First-principles data

At the HSE06 level, a Cd-on-In substitution (CdIn) in cubic InCu$_{2}$ (Fd$\bar{3}$m) (1 in 8) (remark: doubtful) shows a substitution energy of 0.32 eV.
At the PET-MAD-S 1.6 (machine-learned potential) level, ScCu5 (P6/mmm) shows a shear modulus (Hill average) of 54.32 GPa, a Young's modulus (Hill average) of 140.5 GPa, an elastic constant C11 of 183.6 GPa, an elastic constant C12 of 78.05 GPa, an elastic constant C13 of 71.72 GPa and an elastic constant C33 of 211.6 GPa.
According to PBEsol, a Sn-on-As substitution (SnAs) in tetragonal MgCaK$_{2}$As$_{2}$ (P$\bar{4}$m2) (1 in 8) has a net spin moment of the cell of 1 μB and a largest spin moment on one atom of 0.335 μB.
At the PBEsol+SOC level, the (1 0 0) surface of tetragonal NiNdSb$_{2}$ (P4/nmm) (4.3 Å film) shows a work function of 3.93 eV.